Q: What does r²SCAN give for monoclinic Cs2Nb3S6Tc3 [Pm]?
A: The magnetization M is 0.00 μB/atom.

Task: estimate the PBE result for Ba3BeO3Te [R-3c].
Answer: magnetization M 0.00 μB/atom

Q: What does r2SCAN+U give for monoclinic Ba2CuO8V2 [C2/m] (remark: the magnetic order is undecided)?
A: The magnetization M is 0.00 μB/atom.

Q: What does r²SCAN give for Ba7Ga2Sb6 [R3]?
A: The magnetization M is 0.00 μB/atom.